formula & symmetry & method & shortest Nb–Au bond length [Å] & shortest Au–Au distance [Å] \\
\hline
NbAu4 & I4/mmm, tetragonal & r2SCAN & 2.87 & 2.92 \\